| Crystal | Space group | Case | Method | Remark | γ$_{surf}$ [J/m²] |
|---|---|---|---|---|---|
| Ge1 O6 Sr2 Ti1(1 1 0) surface | Fm-3m | - | r2SCAN | - | 1.32 |
| Ti4WC4N | Cmcm | (203) surface | r2SCAN | - | 3.21 |
| Au3 Cu6 Pt3 Y1(1 1 0) surface | Imm2 | - | r2SCAN | - | 1.35 |
| TiNi4As2 | P42/mnm | (111) surface | r2SCAN | - | 1.41 |
| La1 N4 Pa3(1 0 0) surface | Cmmm | - | r2SCAN | - | 1.44 |
| Lu1 Si2 Th1(0 0 1) surface | C2/c | - | r2SCAN | - | 1.14 |
| Cs2 H6 Na1 Y1(1 1 1) surface | Fm-3m | - | r2SCAN | may be polar | 0.52 |
| B2 NiSi | Pm-3m | (110) surface, no spin | r2SCAN | - | 0.53 |
| Mo15 N16(1 0 -1) surface | Cm | - | r2SCAN | - | 2.20 |
| Sc4InGa | P-6m2 | (0001) surface | r2SCAN | - | 1.32 |
| LuAgSe2 | Pnma | (100) surface | r2SCAN | - | 0.48 |
| Al2 Co3 Ga4 Ir2(0001) surface | P-3m1 | no spin | PBEsol | - | 1.67 |
| Sc2NiGe6 | Cmmm | (110) surface, no spin | r2SCAN | - | 1.08 |
| Ra1 Se3 Si1(1 0 0) surface | Pnma | - | r2SCAN | - | 0.36 |
| Na1 O32 W12 Y5(0 0 1) surface | P2/m | - | r2SCAN | may be polar | 1.02 |
| La4 O19 Re6(1 1 0) surface | I23 | another cut | r2SCAN+rVV10 | - | 1.65 |